RbCa₂Cl₅ (Immm), (100)-oriented surface, thickness t = 10.5 Å by HSE06 → electron affinity χ 1.73 eV
Y₆AsSb₅ (C2/m) by HISS → electronic DOS in a window of about ±0.4 eV centered on the Fermi energy 0.078 states/eV per atom
Sc₂Zn₂O₅ (P-3m1), (10-10)-oriented surface, thickness t = 5.5 Å by r2SCAN → γ_surf 0.91 J/m²
Cs2CdGeTe4 (I-42m), (100) surface, 4.5 Å film by HISS+SOC (remark: doubtful: it includes the strain energy of another functional's geometry) → γ_surf 0.18 J/m²
calcium thiosilicate (Ama2), Si_{S}× center (5-fold site), 28-atom supercell by AM05 → M_tot per cell 2 Bohr magnetons, largest local spin magnetic moment μ_spin 1.079 Bohr magnetons
iron distannide (Fmmm), Y_{Sn} center (site 1 of 2), substituted fraction x = 1/24 by r2SCAN → cell parameter a 5.324 angstrom, b-axis lattice constant 9.293 angstrom, c-axis lattice parameter 9.429 angstrom, average distance from the dopant site to its 15 nearest neighbors 3.222 angstrom, atomic volume change ΔΩ/Ω0 1.038 %
Ba₂Sr₇ (P-3m1), (10-11)-oriented surface, thickness t = 10.5 Å by r2SCAN → γ_surf 0.39 J/m²
BPSe4 (I-4), neutral Se-on-B antisite, 30-atom cell, from the pure elements by HSE06 (remark: doubtful: it includes the strain energy of another functional's geometry) → energy of formation 3.12 eV